DFT (r2SCAN) predicts that BaMnSbSe4 (space group Pnnm) has a maximum local magnetic moment of 4.26 μB, a magnetisation μ_0M of 0.00 T and a magnetic energy difference ΔE = E_other − E_FM (lowest-energy other order) of -12 meV per magnetic atom.
r²SCAN+rVV10 gives Y2NbS5 (space group R-3m) (remark: the magnetic order is undecided) a maximum local magnetic moment of 0.70 μB, a magnetisation μ_0M of 0.06 T, a magnitude of the spin polarization at the Fermi level of 100 % and a magnetic energy difference ΔE = E_other − E_FM (lowest-energy other order) of 0.0 meV per magnetic atom.
DFT (r2SCAN) gives BaMgSn2Se6 (space group C2/m) a density ρ of 5.04 g/cm^3, a signed distance to the hull of all other phases (positive above) of 113 meV atom⁻¹ and an E_coh per atom of 3.48 eV per atom.
diffusion Monte Carlo on cohesion (with LDA's fixed nodes) predicts that B2As (space group C2/m) has a cohesive energy E_coh from diffusion quantum Monte Carlo of 5.16 eV per atom.
DFT (r2SCAN) gives GeTa2O6 (space group C2/c) a density ρ of 7.77 g/cm^3 and an E_coh per atom of 6.78 eV per atom.
DFT (r2SCAN) gives K2MgSn (space group P63/mmc) a net magnetization of 0.00 Bohr magnetons per atom.
r²SCAN+rVV10 gives Y2Mn3P4 (space group P21/m) a density ρ of 4.27 g/cm^3, a signed distance to the hull of all other phases (positive above) of 73 meV atom⁻¹ and an E_coh per atom of 4.79 eV per atom.
DFT (r2SCAN) predicts that CuSi3 (space group C2/m) has a mean atomic volume of 17.6 A^3/atom.